Simulation summary

We ran DFT (r2SCAN) on the (0 0 1) face of CaFe2O4-type Gd2BaO4 and found that its E_surf is 0.8 J m⁻².
We ran DFT (r2SCAN) on Mn2HTe in P21 and found that its bulk modulus is 19 GPa.
We ran r2SCAN+rVV10 on Al3AsSe2S in Cm, No. 8 and found that its calculated min. direct gap is 2.09 eV.
We ran Boltzmann equation in PET-MAD, on a structure that the potential relaxed and DFT didn't on KNa2P in Fm-3m (temperature: 300) and found that its average κL at 300 K (MLIP, BTE) is 1.20 W/(m·K), its lattice thermal conductivity (LTC) along the highest-LTC direction, MLFF-based BTE, 300 K is 1.20 W/(m·K), its lattice contribution to the thermal conductivity at 300 K, minimized over direction (Boltzmann equation, ML interatomic potential) is 1.20 W/(m·K), its κph anisotropy ratio (max/min, 300 K, MLFF + BTE) is 1.00, its MLIP-BTE average κ_lat at 300 K with no isotope scattering is 1.20 W/(m·K) and its MLIP-BTE average phonon linewidth normalized by frequency at 300 K is 5.89 %.
When BaAl2C4N8 in P21212, No. 18 is calculated with DFT (r2SCAN), the ΔEf is -0.6 eV/atom.
We ran hybrid DFT (HSE06) on TiLi2S3 in R-3, No. 148 and found that its calculated min. direct gap is 2.01 eV.
We ran DFT (r2SCAN) on TiV2Si in Ama2 and found that its magnetic moment per atom is 0.0 μB/atom.
We ran DFT (r2SCAN) on the (1 3 0) face of BeV2Si3 in C2221, No. 20 and found that its E_surf is 2.1 J m⁻².